DFT results

## Tl-substituted 3C-SiC (F-43m) at a doping level of 1.5×10²¹ atoms/cm³ (3.12% of C lattice positions), periodic array of neutral dopants, at the undoped r2SCAN lattice, no spin-orbit coupling
HSE06 on r²SCAN geometries results
remark: not checked against measurements
computed mean energy of the lowest minority-spin Tl p level in the gap (above the valence band edge): 1.74 eV
computed bottom of the lowest minority-spin Tl p level in the gap (above the valence band edge): 1.74 eV
computed top of the lowest minority-spin Tl p level in the gap (above the valence band edge): 1.74 eV
filling of the lowest minority-spin Tl p level in the gap: 100 %
share on Tl of the lowest minority-spin Tl p level in the gap: 31 %